alpha-Al2O3 (space group R-3c), Hf on Al's site next to a vacancy of Al, charge -1, spin 1/2, about C1 symmetry, nucleus: Al with 6 O at 1.88 to 1.94 Å, part of the defect, 3.66 Å from the atom with the most spin by r2SCAN on HSE06 geometries -> ²⁷Al nuclear quadrupole coupling constant (NQCC) 3.77 MHz, Voronoi spin population of the atom 0.000 electrons
AlN, Y–Be complex (Y_Al–Be_Al), charge 0, spin 1/2, about C1 symmetry, nucleus: Al with 4 N at 1.85 to 1.92 Å, 1.92 Å from the atom with the most spin by r2SCAN on HSE06 geometries -> ²⁷Al nuclear quadrupole coupling constant (NQCC) -5.42 MHz, Voronoi spin population of the atom -0.004 electrons